Computed values

compound, system, functional, remark, result
the reaction SiFI3* → SiFI2* + I* on Si-terminated C54-TiSi2(111), -, harmonic transition-state theory on rev-vdW-DF2, this method missed its lab check on barriers, log10 of the forward rate constant in s⁻¹ at 200 °C 11.1; log10 of the forward rate constant in s⁻¹ at 300 °C 11.4; log10 of the forward rate constant in s⁻¹ at 400 °C 11.5; log10 of the backward rate constant in site⁻¹ s⁻¹ at 300 °C and unit coverages 0.6; base-10 logarithm of the reactive sticking coefficient at 300 °C -0.6
dissociation of adsorbed CCCHCHCHCHCHO into adsorbed CCCHCHCHCHCO and H on Cu(111), -, harmonic transition-state theory on r2SCAN+rVV10//rev-vdW-DF2, the same calculation in rev-vdW-DF2 missed its lab check on barriers, log10 of the forward rate constant in s⁻¹ at 200 °C -0.3; log10 of the forward rate constant in s⁻¹ at 300 °C 2.2; log10 of the forward rate constant in s⁻¹ at 400 °C 4.0; log10 of the backward rate constant in site⁻¹ s⁻¹ at 300 °C and unit coverages 7.9
hydrogen transfer from adsorbed CH3C(CH)CH2 to the N-terminated ε-TaN(10-11) surface to form adsorbed CH3C(CH)CH, -, harmonic transition-state theory on r2SCAN+rVV10//rev-vdW-DF2, the same calculation in rev-vdW-DF2 missed its lab check on barriers, log10 of the forward rate constant in s⁻¹ at 200 °C 6.7; log10 of the forward rate constant in s⁻¹ at 300 °C 7.8; log10 of the forward rate constant in s⁻¹ at 400 °C 8.7; log10 of the backward rate constant in site⁻¹ s⁻¹ at 300 °C and unit coverages 2.1
the reaction AlHF* → AlH* + F* on Mo(110), -, harmonic transition-state theory on r2SCAN+rVV10//rev-vdW-DF2, the same calculation in rev-vdW-DF2 missed its lab check on barriers, log10 of the forward rate constant in s⁻¹ at 200 °C 0.7; log10 of the forward rate constant in s⁻¹ at 300 °C 2.8; log10 of the forward rate constant in s⁻¹ at 400 °C 4.2; log10 of the backward rate constant in site⁻¹ s⁻¹ at 300 °C and unit coverages 8.7
the reaction SiHF3* → SiHF2* + F* on Rh(211), -, harmonic transition-state theory on optB88-vdW//rev-vdW-DF2, the same calculation in rev-vdW-DF2 missed its lab check on barriers; it probably has a faster way to split; DFT didn't follow the whole path, log10 of the forward rate constant in s⁻¹ at 200 °C 5.0; log10 of the forward rate constant in s⁻¹ at 300 °C 6.2; log10 of the forward rate constant in s⁻¹ at 400 °C 7.0; log10 of the backward rate constant in site⁻¹ s⁻¹ at 300 °C and unit coverages 7.7; base-10 logarithm of the reactive sticking coefficient at 300 °C -6.5
reaction Ni(iPr-amd)2* → Ni(CH3CH(CH2)NC(CH3)NCH(CH3)CH3)(iPr-amd)* + H* on Al/Ni-terminated NiAl(110), "iPr-amd: N,N'-diisopropylacetamidinate", harmonic transition-state theory on r2SCAN+rVV10//rev-vdW-DF2, the same calculation in rev-vdW-DF2 missed its lab check on barriers, log10 of the forward rate constant in s⁻¹ at 200 °C 6.1; log10 of the forward rate constant in s⁻¹ at 300 °C 7.2; log10 of the forward rate constant in s⁻¹ at 400 °C 8.1; log10 of the backward rate constant in site⁻¹ s⁻¹ at 300 °C and unit coverages -1.4; base-10 logarithm of the reactive sticking coefficient at 300 °C 0.0
reaction of adsorbed AlH3F with adsorbed WOF3 to form adsorbed WHOF3 and AlH2F on W(110), -, harmonic transition-state theory on RPBE//rev-vdW-DF2, "the saddle is only one stage's, and another may be higher; DFT didn't follow the whole path", "200 °C forward rate constant per site at unit coverages, log10(k/s⁻¹) -2.3; 300 °C forward rate constant per site at unit coverages, log10(k/s⁻¹) 0.4; 400 °C forward rate constant per site at unit coverages, log10(k/s⁻¹) 2.3; log10 of the backward rate constant in site⁻¹ s⁻¹ at 300 °C and unit coverages 6.8"
SiH2N(C(CH3)(NCH(CH3)2))(CH(CH3)2)* → iPr-amd* + SiH2* on Co(0001), "iPr-amd: N,N'-diisopropylacetamidinate", harmonic transition-state theory on r2SCAN+rVV10//rev-vdW-DF2, "the same calculation in rev-vdW-DF2 missed its lab check on barriers; its magnetic state may differ from rev-vdW-DF2's; the barrier may be far too high, as the path may not begin at the reactant's lowest pose; further bonds break past the saddle", log10 of the forward rate constant in s⁻¹ at 200 °C 0.9; log10 of the forward rate constant in s⁻¹ at 300 °C 2.8; log10 of the forward rate constant in s⁻¹ at 400 °C 4.2; log10 of the backward rate constant in site⁻¹ s⁻¹ at 300 °C and unit coverages 1.9
the reaction NiCp2* → Ni(Cp)* + (Cp)* on Ni/Si-terminated NiSi(111) precovered with 2.6 Si per nm², 1.54 nm² cell, harmonic transition-state theory on r2SCAN+rVV10//rev-vdW-DF2, "the same calculation in rev-vdW-DF2 missed its lab check on clean surfaces' barriers; the path may rise further; only an estimate, as no saddle converged; may be too fast, as any rise to the separated fragments isn't counted", log10 of the forward rate constant in s⁻¹ at 200 °C -0.7; log10 of the forward rate constant in s⁻¹ at 300 °C 1.7; log10 of the forward rate constant in s⁻¹ at 400 °C 3.5; base-10 logarithm of the reactive sticking coefficient at 300 °C -4.6
reaction Ir(CH2CHCCH2)(Cp)* → Ir(Cp)* + CH2CHCCH2* on Ir(111), -, harmonic transition-state theory on optB88-vdW//rev-vdW-DF2, the same calculation in rev-vdW-DF2 missed its lab check on barriers, log10 of the forward rate constant in s⁻¹ at 200 °C 11.6; log10 of the forward rate constant in s⁻¹ at 300 °C 11.8; log10 of the forward rate constant in s⁻¹ at 400 °C 12.0; log10 of the backward rate constant in site⁻¹ s⁻¹ at 300 °C and unit coverages 8.7
reaction Ru(EtCp)(dmpd)* → Ru(cyclo[C(CHCH3)CHCHCHCH])(dmpd)* + H* on Ru(0001) precovered with 0.6 dmpd per nm², "1.59 nm² cell, dmpd: 2,4-dimethylpentadienyl", harmonic transition-state theory on r2SCAN+rVV10//rev-vdW-DF2, "the same calculation in rev-vdW-DF2 missed its lab check on clean surfaces' barriers; may be too fast, as any rise to the separated fragments isn't counted", log10 of the forward rate constant in s⁻¹ at 200 °C 10.5; log10 of the forward rate constant in s⁻¹ at 300 °C 10.9; log10 of the forward rate constant in s⁻¹ at 400 °C 11.2
the reaction TiHNF* → TiHF* + N* on N/Ti-terminated TiN(100), -, harmonic transition-state theory on RPBE//rev-vdW-DF2, -, log10 of the forward rate constant in s⁻¹ at 200 °C -19.6; log10 of the forward rate constant in s⁻¹ at 300 °C -13.9; log10 of the forward rate constant in s⁻¹ at 400 °C -9.9; log10 of the backward rate constant in site⁻¹ s⁻¹ at 300 °C and unit coverages 11.4
reaction MoH2Cp2* → MoH2(cyclo[CCHCHCHCH])(Cp)* + H* on Si-terminated Mo3Si(110), -, harmonic transition-state theory on optB88-vdW//rev-vdW-DF2, the same calculation in rev-vdW-DF2 missed its lab check on barriers, log10 of the forward rate constant in s⁻¹ at 200 °C 11.1; log10 of the forward rate constant in s⁻¹ at 300 °C 11.5; log10 of the forward rate constant in s⁻¹ at 400 °C 11.7; log10 of the backward rate constant in site⁻¹ s⁻¹ at 300 °C and unit coverages 1.7; base-10 logarithm of the reactive sticking coefficient at 300 °C 0.0
decomposition of adsorbed HN(CH3)2 to adsorbed N(CH3)2 and adsorbed H on silicon-terminated TiSi(210) (indexed with b < c < a), -, harmonic transition-state theory on optB88-vdW//rev-vdW-DF2, the same calculation in rev-vdW-DF2 missed its lab check on barriers, log10 of the forward rate constant in s⁻¹ at 200 °C 3.8; log10 of the forward rate constant in s⁻¹ at 300 °C 5.6; log10 of the forward rate constant in s⁻¹ at 400 °C 6.8; log10 of the backward rate constant in site⁻¹ s⁻¹ at 300 °C and unit coverages 7.8; base-10 logarithm of the reactive sticking coefficient at 300 °C -0.1
NbCl* + H* → Nb* + HCl* step on the Si-terminated (10-12) facet of NbSi2, -, harmonic transition-state theory on r2SCAN+rVV10//rev-vdW-DF2, the same calculation in rev-vdW-DF2 missed its lab check on barriers, "200 °C forward rate constant per site at unit coverages, log10(k/s⁻¹) -18.4; 300 °C forward rate constant per site at unit coverages, log10(k/s⁻¹) -12.9; 400 °C forward rate constant per site at unit coverages, log10(k/s⁻¹) -9.0"
the reaction SiN(CH3)2* + H* → HN(CH3)2* + Si* on Si-terminated hexagonal MoSi2(10-11), -, harmonic transition-state theory on optB88-vdW//rev-vdW-DF2, "the same calculation in rev-vdW-DF2 missed its lab check on barriers; the saddle is only one stage's, and another may be higher; DFT didn't follow the whole path", "200 °C forward rate constant per site at unit coverages, log10(k/s⁻¹) -1.8; 300 °C forward rate constant per site at unit coverages, log10(k/s⁻¹) 0.8; 400 °C forward rate constant per site at unit coverages, log10(k/s⁻¹) 2.7; log10 of the backward rate constant in site⁻¹ s⁻¹ at 300 °C and unit coverages 5.2"
reaction RhCp(CO)* → Rh(Cp)* + CO* on Al/Rh-terminated RhAl(110), -, harmonic transition-state theory on RPBE//rev-vdW-DF2, -, log10 of the forward rate constant in s⁻¹ at 200 °C 7.7; log10 of the forward rate constant in s⁻¹ at 300 °C 8.6; log10 of the forward rate constant in s⁻¹ at 400 °C 9.3; log10 of the backward rate constant in site⁻¹ s⁻¹ at 300 °C and unit coverages 5.9
the reaction SiClCH2CHCH2* → SiCH2CHCH2* + Cl* on Co/Si-terminated CoSi(100), -, harmonic transition-state theory on optB88-vdW//rev-vdW-DF2, "the same calculation in rev-vdW-DF2 missed its lab check on barriers; close to its periodic image, so may depend on the cell's size", log10 of the forward rate constant in s⁻¹ at 200 °C 9.1; log10 of the forward rate constant in s⁻¹ at 300 °C 9.8; log10 of the forward rate constant in s⁻¹ at 400 °C 10.3; log10 of the backward rate constant in site⁻¹ s⁻¹ at 300 °C and unit coverages 12.0
reaction Ta((CH3)3CN)* → Ta(CH3C(CH2)(CH3)N)* + H* on Si-terminated TaSi2(10-12), -, harmonic transition-state theory on r2SCAN+rVV10//rev-vdW-DF2, "the same calculation in rev-vdW-DF2 missed its lab check on barriers; the barrier may be too low, as DFT didn't follow the whole path", log10 of the forward rate constant in s⁻¹ at 200 °C 3.3; log10 of the forward rate constant in s⁻¹ at 300 °C 5.0; log10 of the forward rate constant in s⁻¹ at 400 °C 6.2; log10 of the backward rate constant in site⁻¹ s⁻¹ at 300 °C and unit coverages 3.3
reaction Al(N(CH3)2)(hfac)* → Al(hfac)* + N(CH3)2* on Al-terminated θ-CuAl2(001), hfac: hexafluoroacetylacetonate, harmonic transition-state theory on rev-vdW-DF2, "this method missed its lab check on barriers; the barrier may be far too high, as the path may not begin at the reactant's lowest pose", log10 of the forward rate constant in s⁻¹ at 200 °C -0.4; log10 of the forward rate constant in s⁻¹ at 300 °C 2.0; log10 of the forward rate constant in s⁻¹ at 400 °C 3.7; log10 of the backward rate constant in site⁻¹ s⁻¹ at 300 °C and unit coverages 9.1
the reaction SiF* → F* + Si* on Si-terminated Mo5Si3(110), -, harmonic transition-state theory on r2SCAN+rVV10//rev-vdW-DF2, the same calculation in rev-vdW-DF2 missed its lab check on barriers; the saddle has no imaginary mode on a rigid slab, log10 of the forward rate constant in s⁻¹ at 200 °C -1.2; log10 of the forward rate constant in s⁻¹ at 300 °C 1.2; log10 of the forward rate constant in s⁻¹ at 400 °C 2.9; log10 of the backward rate constant in site⁻¹ s⁻¹ at 300 °C and unit coverages 5.7
the reaction cyclo[C(CH2CH3)(SiH3)CHCHCHCH]* → (EtCp)* + SiH3* on Ru/Si-terminated CsCl-type RuSi(110), -, harmonic transition-state theory on RPBE//rev-vdW-DF2, it probably has a faster way to split, log10 of the forward rate constant in s⁻¹ at 200 °C 5.6; log10 of the forward rate constant in s⁻¹ at 300 °C 7.2; log10 of the forward rate constant in s⁻¹ at 400 °C 8.3; log10 of the backward rate constant in site⁻¹ s⁻¹ at 300 °C and unit coverages 6.6; base-10 logarithm of the reactive sticking coefficient at 300 °C -7.5
CH3C(CH2)NH_ads → CH3C(CH2)N_ads + H_ads on silicon-terminated NiSi2(111), -, harmonic transition-state theory on RPBE//rev-vdW-DF2, -, log10 of the forward rate constant in s⁻¹ at 200 °C -0.8; log10 of the forward rate constant in s⁻¹ at 300 °C 1.6; log10 of the forward rate constant in s⁻¹ at 400 °C 3.3; log10 of the backward rate constant in site⁻¹ s⁻¹ at 300 °C and unit coverages 3.5
reaction Al(C2H5)3Cl* + Ti(N(CH3)2)2Cl* → Ti(N(CH3)2)2(C2H5)Cl* + Al(C2H5)2Cl* on Al-terminated Al3Ti(110), -, harmonic transition-state theory on optB88-vdW//rev-vdW-DF2, "the same calculation in rev-vdW-DF2 missed its lab check on barriers; only an estimate, as no saddle converged", "200 °C forward rate constant per site at unit coverages, log10(k/s⁻¹) -1.0; 300 °C forward rate constant per site at unit coverages, log10(k/s⁻¹) 1.1; 400 °C forward rate constant per site at unit coverages, log10(k/s⁻¹) 2.5; log10 of the backward rate constant in site⁻¹ s⁻¹ at 300 °C and unit coverages 3.8"